Computed values

formula, symmetry, functional, E_f [eV/atom]
Cs3FeSe3, #2, r²SCAN+rVV10, -1.16
NiSnSb2, Immm, r2SCAN meta-GGA, -0.11
Cr2Ni3S6, #162, r²SCAN+rVV10, -0.69
BaMn2S2, #139, DFT (PBE), -0.89
F6MnNi, #148, HSE06 hybrid DFT, -2.46
EuInN, #129, r2SCAN meta-GGA, -0.78
Pt3Bi, Pm-3m, r2SCAN meta-GGA, 0.05
BaSrPdH4, Pnma, r2SCAN meta-GGA, -0.63